formula, symmetry, theory, remark, formation energy [eV per atom]
Fe2Ir, Cmcm, r2SCAN, not the ground state; doubtful: it includes the strain energy of another functional's geometry, 0.3
YPtGa4, Cmcm, PBEsol, -, -0.7
hexagonal antiperovskite NaBa3N, -, rev-vdW-DF2, doubtful: it includes the strain energy of another functional's geometry, -0.3
Cd3S2Te, P63mc, PBEsol, -, -0.5
CaRu2As2, I4/mmm, HSE06, doubtful: it includes the strain energy of another functional's geometry, -0.8
tetragonal YNbO4, I41/a, PBEsol, -, -3.3
Sc2ZrNiCu2Al2Ga, Amm2, PBEsol, -, -0.6
BaSrSi, F-43m, PBEsol, -, -0.3